DFT results

3R β-CuCNS (R3m, No. 160), Ga_C, 1 in 8
functional: MACE-MPA-0 (machine-learned potential)
ΔE_sub: 1.1 eV

Heusler TiCu2Al, Ta_Cu, 1 in 16
functional: r2SCAN meta-GGA
ΔE_sub: 1.5 eV

AlB2-type TiB2 (P6/mmm), Sr substituting for Ti, 1 in 8
functional: r2SCAN meta-GGA
ΔE_sub: 7.2 eV

Y4SiGeTe2 (P2/m), Se substituting for Te (site 1 of 2), 1 in 8
functional: r2SCAN meta-GGA
ΔE_sub: -0.7 eV

chalcopyrite magnesium silicon phosphide, Rh_Si, 1 in 10
functional: DFT-LDA
remark: doubtful: it includes the strain energy of another functional's geometry
ΔE_sub: 1.8 eV

GeAs2Te4 (R-3m, No. 166), Au_Ge, 1 in 4
functional: DFT-LDA
remark: doubtful: it includes the strain energy of another functional's geometry
ΔE_sub: 0.2 eV

beta-arsenic tritelluride, Nb_Te (6-fold site), 1 in 21
functional: r2SCAN+D3(BJ)
remark: doubtful
ΔE_sub: 0.9 eV

Ta5VSn2 intermetallic (P-4m2, No. 115), Hf_V, 1 in 4
functional: TM
remark: doubtful: it includes the strain energy of another functional's geometry
ΔE_sub: -0.1 eV

Ag3PSe4 (Pmn21), In substituting for Ag (site 2 of 2), 1 in 12
functional: r2SCAN+rVV10
remark: doubtful: it includes the strain energy of another functional's geometry
ΔE_sub: 0.2 eV

selenium dioxide (Pmc2_1, No. 26), Bi_Se (site 2 of 2), 1 in 8
functional: PET-OMat-S (machine-learned potential)
remark: doubtful: it includes the strain energy of another functional's geometry
ΔE_sub: -0.2 eV

Sc6TeO12 (R-3), Ga substituting for Sc, 1 in 12
functional: DFT (PBEsol)
remark: doubtful: the cell isn't fully relaxed
ΔE_sub: 4.8 eV

ZrIBr2 (Amm2, No. 38), S_Br (site 1 of 3), 1 in 16
functional: PET-OMat-S+D3(BJ) (machine-learned potential)
ΔE_sub: 0.2 eV

γ-titanium aluminide (P4/mmm, No. 123), Y_Ti, 1 in 16
functional: r2SCAN meta-GGA
ΔE_sub: 1.1 eV

Ru3AuAl4 (Pmmm), Ga substituting for Al (next to 6 Al and 8 Ru), 1 in 16
functional: r2SCAN meta-GGA
ΔE_sub: 0.9 eV

Sc4Ir7Ge6 (scandium iridium germanide) (Im-3m, No. 229), Ga_Ge, 1 in 12
functional: r2SCAN meta-GGA
ΔE_sub: 0.1 eV

Pt2CuS4 (platinum copper sulfide) (P2/m, No. 10), Pd_Cu, 1 in 4
functional: PET-MAD-S 1.6 (machine-learned potential)
ΔE_sub: 0.4 eV

ZnC (zinc carbide) (P-3m1, No. 164), B_C, 1 in 18
functional: rVV10
ΔE_sub: 0.2 eV

TiPtS4 (titanium platinum sulfide) (P-3m1, No. 164), Rh_Pt, 1 in 6
functional: r2SCAN+D3(BJ)
ΔE_sub: 0.1 eV

CN (Pnnm, No. 58), As_C, 1 in 16
functional: optB88-vdW
remark: doubtful: it includes the strain energy of another functional's geometry
ΔE_sub: 7.2 eV

TiVMo2N4 (titanium vanadium molybdenum nitride) (P-6m2, No. 187), C_N (next to 3 Mo and 3 V), 1 in 16
functional: r2SCAN meta-GGA
ΔE_sub: 1.4 eV

VRh2Ga intermetallic (P4/mmm, No. 123), Au_Rh, 1 in 16
functional: r2SCAN+SOC
ΔE_sub: 1.1 eV

V6Cr7 (R-3m), Zr substituting for V (15-fold site), 1 in 24
functional: mBEEF
remark: doubtful: it includes the strain energy of another functional's geometry
ΔE_sub: 0.5 eV

Zr3IrN (zirconium iridium nitride) (Cmcm, No. 63), Hf_Zr (15-fold site), 1 in 18
functional: vdW-DF-cx
remark: doubtful: it includes the strain energy of another functional's geometry
ΔE_sub: -0.1 eV

SrGaP (Pnma), As substituting for P, 1 in 8
functional: AM05
remark: doubtful: it includes the strain energy of another functional's geometry
ΔE_sub: 0.0 eV